{"compound": "α-cristobalite SiO2(101) with 4.9 Q³ silanols/nm²", "system": "C atom (in C2H6Ga; bonded to 2 H, C and Ga) of the adsorbed product of the step O-GaEt2* → O-GaHEt* + CH2=CH2 (earlier: GaEt3 binds at O-H and loses Et as C2H6), coverage 0.61 per nm²", "method": "HSE06 ΔSCF on r²SCAN+rVV10 geometries", "remark": "its lab check passed, but had no case like this; the product may have lower forms", "EB(C 1s) (adsorbate-free surface E_vac = 0, calibrated to one experimental line) [eV]": 289.56}
{"compound": "CH2CHCHCH2 on Ir(100)", "method": "rev-vdW-DF2", "change in zero-point vibrational energy (ZPVE) upon adsorption [eV]": 0.05, "Bader charge on the adsorbate (net) [e]": -0.10, "adsorption-induced work function change at a coverage of one adsorbate per 1.19 nm² [eV]": -0.75, "wavenumber of the stiffest harmonic adsorbate mode [cm⁻¹]": 3052}
{"compound": "aqueous cleavage of the Si-O bond of Si(CH3)(OH)2-OH (a cluster model of a low-k organosilicate) by OH⁻", "system": "3 further explicit waters, etchant at 1 mol/L, associative path", "method": "LC-ωPBE-D3(BJ)/SMD//B3LYP-D4", "remark": "this method missed its lab check; the change with temperature is unreliable", "log10 of the reaction rate per bond in 1/s from the Eyring equation at 80 °C with 1 M etchant": 2.7}
{"compound": "baddeleyite (zirconium oxide)", "system": "Si substitutional on Zr complexed with a Mg substitutional on Zr (Si_Zr–Mg_Zr), charge -1, spin 1/2, about C1 symmetry, nucleus: Zr with 7 O at 2.09 to 2.19 Å, 2.09 Å from the atom with the most spin", "method": "hybrid DFT (HSE06)", "remark": "this charge is never the stable one; the isotropic part lacks core polarization", "b(⁹¹Zr) (axial hf coupling, A∥ = a + 2b) [MHz]": 0.50}
{"compound": "germanium (Ge)", "space_group": "Fd-3m, cubic", "system": "ordered alloy formed by replacing 1 out of every 16 Ge atoms with Zn, neutral Ge15Zn cell of symmetry F-43m, in tension along [111], other stresses relaxed", "method": "DFT (r2SCAN)", "transverse strain ε_[1-10] under an applied tensile strain of 15% [%]": -2.2, "transverse strain ε_[1-10] under an applied tensile strain of 17.5% [%]": -2.4, "transverse strain ε_[1-10] under an applied tensile strain of 20% [%]": -2.7, "transverse strain ε_[1-10] under an applied tensile strain of 22.5% [%]": -3.0}
{"compound": "the gas-phase ligand exchange WOF4 + BCl3 → WOClF3 + BCl2F", "method": "ωB97X-D3(BJ)", "molar entropy of the transition structure for elementary step 1 of 2 on the singlet PES relative to the separated reactants (298 K, 1 bar) [J/(mol K)]": -168.5, "ZPE(TS) − ΣZPE(separated reactants) for step 1 of 2 on the singlet path [kJ/mol]": 1.3}
{"compound": "(0001) surface of β-Si3N4 bearing 6.0 NH2 and 6.0 NH per square nanometer", "system": "band of the antisymmetric N-B stretch of BH2 bonded to B and N (2 modes per cell) at the reacting site after the step N-H* + B2H6 → N-B2H5* + H2, 1.5 nm² cell", "method": "rev-vdW-DF2", "remark": "such values missed their lab check in r2SCAN+rVV10; the product may have lower forms", "intensity-weighted centroid of the harmonic frequencies [cm⁻¹]": 720}
{"compound": "aqueous Cd–Se oxidation reaction between Br2 and the Cd(OH)(H2O)2–SeH molecular cluster model of CdSe", "system": "3 further explicit waters, etchant at 1 mol/L, multistep oxidation", "method": "PBE0-D3(BJ)/SMD//B3LYP-D4", "remark": "this method missed its lab check; the change with temperature is unreliable; rough, as its top isn't a saddle; the metal has fewer neighbors than in many solids, so may react far more easily than its film; the metal may hold too few waters; ωB97M-V's barriers on metals are below measured ones", "log10 of the reaction rate per bond in 1/s from the Eyring equation at 80 °C with 1 M etchant": 10.0}